First-principles data

formula	symmetry	functional	direct optical absorption onset E_onset at 1 μm⁻¹ [eV]	calculated blueshift of the absorption onset from the bandgap [eV]	direct optical absorption onset E_onset at 10 μm⁻¹ [eV]	589 nm absorption coefficient due to k-conserving transitions [per μm]	ideal solar cell efficiency for a 0.5 μm thick absorber with direct absorption only [%]
C13H12N4O7	P-1	r²SCAN+rVV10 shifted to the HSE06 gap	2.92	0.07	3.21	0.00	5.3
triclinic sodium orthosilicate	P-1	r²SCAN shifted to the HSE06 gap	5.82	0.78	6.23	0.00	0.0
SrMgV(PO4)2	P-1	r²SCAN+U shifted to the HSE06 gap	5.37	1.61	5.62	0.00	0.0
monoclinic C6H4ClN3O4	P2_1	r²SCAN+rVV10 shifted to the HSE06 gap	3.05	0.07	3.06	0.00	3.7
orthorhombic CH7ClCuN2O6	Pnma	r²SCAN+rVV10 shifted to the HSE06 gap	4.24	0.11	4.25	0.00	0.0
monoclinic Rb2H2Se	C2/c	r²SCAN+rVV10 shifted to the HSE06 gap	4.34	0.24	4.49	0.00	0.0
monoclinic C17H13ClO2	P2_1	r²SCAN+rVV10 shifted to the HSE06 gap	4.25	0.05	4.26	0.00	0.0
LaAuO2	R-3m	r²SCAN shifted to the HSE06 gap + spin-orbit coupling	3.60	0.15	3.87	0.00	0.8
monoclinic mercury(II) hydroxide nitrate	P2_1/c	r²SCAN+rVV10 shifted to the HSE06 gap	4.43	0.65	5.54	0.00	0.0
triclinic ZnAl2TeSe3	P1	r²SCAN+rVV10 shifted to the HSE06 gap	3.09	0.27	3.75	0.00	4.3
tetragonal K3NpO2F5	I4_1/amd	r²SCAN shifted to the HSE06 gap	5.81	1.82	5.89	0.00	0.0
Ba3PbTa2O9	P-3m1	r²SCAN shifted to the HSE06 gap	4.14	0.37	4.33	0.00	0.1
monoclinic Bi3O3(PO4)	C2/m	r²SCAN shifted to the HSE06 gap + spin-orbit coupling	3.32	0.28	4.18	0.00	1.9
CsRb2GeF7	P4/mbm	r²SCAN shifted to the HSE06 gap	9.24	2.49	9.42	0.00	0.0
CaICl	C2/m	r²SCAN+rVV10 shifted to the HSE06 gap	5.61	0.34	5.79	0.00	0.0
tetragonal Tl2InPaF8	I-4m2	r²SCAN shifted to the HSE06 gap	3.62	0.06	3.66	0.00	0.8